Q: What does rVV10 give for FeC6Ge2N6 [#147] (pressure: 2 GPa) (remark: doubtful: the cells may differ in a second way, such as a distortion that only some of them made, so their differences needn't come from the stated change)?
A: The theoretical smallest direct gap is 3.701 eV.

Q: What does r²SCAN+rVV10 give for C7H4Br2Se [#11]?
A: The electron effective mass is 1.32 m_e.

Q: What does PBEsol+SOC give for NpAl3 [Pm-3m]?
A: The magnetic moment is 0.00 μB/atom.

Q: What does MACE-MPA-0 (machine-learned potential) give for TiHfIn [#129]?
A: The volume is 21.5 Å³/atom.

Q: What does revTPSS give for Re3Si [Fm-3m] (on the lattice of Ti3Si) (remark: doubtful)?
A: The mean Fermi velocity is 3.515 10⁵ m/s.

Q: What does HSE06 give for CsMg4Bi3 [#123]?
A: The theoretical smallest direct gap is 1.284 eV.

Task: estimate the PBEsol result for brookite TiO2 [#61].
Answer: hole mass (harmonic mean over directions) 1.459 m_e
In the lab, TiO2 (anatase, I41/amd) shows a hole mass of 0.8 m_e (298 K).

Task: estimate the MS2 result for w-AlN (strained +4.5% in shear between [1-100] and [11-20]).
Answer: electron effective mass 0.30 m_e

Task: estimate the rVV10 result for C2H6Cd [#14] (pressure: 1 GPa) (remark: doubtful).
Answer: hole mass (harmonic mean over directions) 2.015 m_e

Task: estimate the OFR2 result for Cu3Ga2Sb [P4/mmm].
Answer: formation energy 0.16 eV/atom

Q: What does HSEsol give for In4AlP4Sb [#44] (pressure: 1 GPa)?
A: The theoretical smallest direct gap is 1.000 eV and the median energy of the optical transitions is 4.584 eV.

Task: estimate the PBEsol result for Y6O6TeS2 [#162].
Answer: electron effective mass 0.53 m_e